formula & symmetry & case & method & remark & result \\
\hline
tetragonal Cs$_{2}$BrI & P4/mmm & - & DFT-PBE & - & electron effective mass 0.31 m_e \\
tetragonal Sn$_{2}$Pb$_{3}$O$_{7}$ & I4/mmm & 5 GPa & DFT-PBEsol & - & dilatation ΔV/V -3.249 % \\
Ga3AlP4 & Amm2 & -0.75% biaxial strain in the (001) plane & DFT-PBEsol & - & lattice parameter along the a axis 3.823 Å; lattice constant b 7.644 Å; c-axis length 10.96 Å; crystal density 3.733 g/cm3; mean nearest-neighbour (NN) spacing 2.350 Å; min. Al–1NN distance 2.353 Å \\
monoclinic SnGe$_{3}$Se$_{2}$Te$_{2}$ & Pm & (001)-plane biaxial strain: -1.5% & rev-vdW-DF2 & - & lattice parameter along the a axis 4.413 Å; lattice constant b 4.067 Å; c-axis length 11.76 Å; crystal density 5.903 g/cm3; mean nearest-neighbour (NN) spacing 2.707 Å; min. Sn–1NN distance 2.774 Å \\
WVS4 & P-6m2 & - & DFT (LDA) & doubtful: it includes the strain energy of another functional's geometry & E$_{f}$ -1.14 eV/atom \\
CdI2-type hafnium(IV) sulfide & - & (0001)-plane biaxial strain: -3% & PBE+D3(BJ) & - & calculated E$_{g}$^dir 1.523 eV \\
trigonal PbSiC$_{2}$ & P3m1 & - & PET-MAD-S 1.6 (machine-learned potential) & - & V/N 14.2 Å3/atom \\
Ti3MoAl8 & Imm2 & -1.5% biaxial strain in the (001) plane & DFT-PBEsol & - & calculated VBM–CBM gap 0.00 eV \\
monoclinic MgGeC$_{2}$N$_{4}$ & C2/m & - & HSE06@PBE & - & calculated VBM–CBM gap 1.62 eV \\
L12 PtNi$_{3}$ & - & - & DFT-PBE & - & elastic tensor component C$_{44}$ 121.7 GPa; maximum atom-resolved spin moment 0.742 Bohr magnetons; Hill-averaged Poisson ratio 0.306; polycrystalline longitudinal elastic wave velocity v$_{l}$ 4.970 km/s; shear sound speed (polycrystalline) 2.629 km/s; θ$_{D}$ from elastic constants 379.4 K \\
PdAu & Imma & - & MACE-MPA-0 (machine-learned potential) & - & relative energy vs. R$\bar{3}$m ordering -9.917 meV/atom \\
rock-salt lanthanum monoarsenide & Fm$\bar{3}$m & - & SevenNet-0 (machine-learned potential) & - & Hill-averaged shear modulus G$_{H}$ 26.45 GPa; Hill Young's modulus E$_{H}$ 69.57 GPa; elastic tensor component C$_{11}$ 128.0 GPa; elastic tensor component C$_{12}$ 30.24 GPa; elastic tensor component C$_{44}$ 17.09 GPa; Hill-averaged Poisson ratio 0.315 \\